Calculations on neutral copper on the scandium site in ScNi4Cu (space group F-43m) (cell size N_atoms = 24) with MS2 yield a density of states within about 0.4 eV of the Fermi level of 0.901 states/eV per atom.

Calculations on Ag5Al7 (space group Pm) with vdW-DF3-opt2 yield a density of states within about 0.4 eV of the Fermi level of 0.325 states/eV per atom.

With optB88-vdW, we obtain for TiWSi (space group Pnma) a density of states within about 0.4 eV of the Fermi level of 0.482 states/eV per atom.

Calculations on a neutral vacancy on the palladium sublattice (11-fold site) in Pd7AlGe2 (space group I4/mmm) (cell size N_atoms = 30) with r2SCAN yield a density of states within about 0.4 eV of the Fermi level of 0.307 states/eV per atom.

With LDA, we obtain for a neutral O interstitial in Nb10Sn7 (space group P-31m) (34-atom cell) a density of states within about 0.4 eV of the Fermi level of 0.674 states/eV per atom.

With PBEsol, we obtain for Pt2CuGa3 (space group R-3c) a density of states within about 0.4 eV of the Fermi level of 0.344 states/eV per atom.

Calculations on Co4NiPt4Cu (space group Cm) with r2SCAN yield a density of states within about 0.4 eV of the Fermi level of 0.855 states/eV per atom, a spin polarisation near the Fermi level of -59.53 %, a largest spin moment on one atom of 2.153 μB and an energy of mixing from Co4Ni5Cu and Co4Pt5Cu in the Cm structure of -16.04 meV/atom.

With LDA, we obtain for Nb6GaGe (space group Pm-3) a density of states within about 0.4 eV of the Fermi level of 1.206 states/eV per atom.

With HSE06, we obtain for Zr7C3N4 (space group C2/m) a density of states within about 0.4 eV of the Fermi level of 0.213 states/eV per atom.

With HSE06, we obtain for a neutral fluorine interstitial defect in BaOsBiO6 (space group P312) (cell size N_atoms = 27) a density of states within about 0.4 eV of the Fermi level of 0.092 states/eV per atom, a spin polarisation near the Fermi level of 96.86 %, a net spin moment of the cell of 2 μB and a largest spin moment on one atom of 0.422 μB.

Calculations on substitutional aluminum on the indium site (4-fold site) in Au2CuIn2Sn (space group P-4m2) (1/8 substitution) with HISS yield a density of states within about 0.4 eV of the Fermi level of 0.297 states/eV per atom.

Calculations on ScAg8Zn4 (space group C2/m) with BLYP yield a density of states within about 0.4 eV of the Fermi level of 0.456 states/eV per atom.

With r2SCAN+rVV10, we obtain for a neutral vacancy on the ruthenium sublattice (next to 8 Al, 1 Co and 5 Ru) in NbRu3Co2Al4 (space group P4mm) (cell size N_atoms = 40) a density of states within about 0.4 eV of the Fermi level of 0.511 states/eV per atom.

Calculations on Mo3VSe8 (space group Pmm2) with HSE03 yield a density of states within about 0.4 eV of the Fermi level of 0.258 states/eV per atom.

With r2SCAN, we obtain for a neutral vacancy on the palladium sublattice in Ba3Pd4Au4 (space group I-42m) (cell size N_atoms = 33) (remark: doubtful: the average over energy may be far from the value at the Fermi level itself, and can even change the other way) a density of states within about 0.4 eV of the Fermi level of 0.200 states/eV per atom.

Calculations on Ni3CuAl6 (space group P3m1) with PBEsol yield a density of states within about 0.4 eV of the Fermi level of 0.230 states/eV per atom.

Calculations on the neutral silicon self-interstitial in CoNi3Si8 (space group Cmmm) (cell size N_atoms = 24) with LAK yield a density of states within about 0.4 eV of the Fermi level of 0.260 states/eV per atom.

With OFR2, we obtain for a neutral vacancy on the antimony sublattice (4-fold site) in Sr2LaRh4Sb3 (space group P-4m2) (cell size N_atoms = 30) a density of states within about 0.4 eV of the Fermi level of 0.689 states/eV per atom.

Calculations on neutral gold on the vanadium site in V6IrAu (space group Pm-3) (cell size N_atoms = 32) with HSE06 yield a density of states within about 0.4 eV of the Fermi level of 0.731 states/eV per atom.

Calculations on TaSe2 (space group P-6m2) with TM yield a density of states within about 0.4 eV of the Fermi level of 0.658 states/eV per atom.

With HSE06, we obtain for neutral platinum on the gallium site (5-fold site) in La2Pt4ZnGa3 (space group P-4m2) (cell size N_atoms = 30) a density of states within about 0.4 eV of the Fermi level of 0.494 states/eV per atom.

Calculations on neutral iridium on the titanium site in Ti3Ir2Zn3 (space group P-62m) (cell size N_atoms = 24) with PBEsol yield a density of states within about 0.4 eV of the Fermi level of 0.587 states/eV per atom.

With PBEsol, we obtain for substitutional carbon on the oxygen site (next to 1 Cu) in Sr2CuO3 (space group Immm) (1/15 substitution) a density of states within about 0.4 eV of the Fermi level of 0.265 states/eV per atom.

With vdW-DF2, we obtain for NbRhCo4 (space group F-43m) a density of states within about 0.4 eV of the Fermi level of 1.444 states/eV per atom, a spin polarisation near the Fermi level of -50.52 % and a largest spin moment on one atom of 1.297 μB.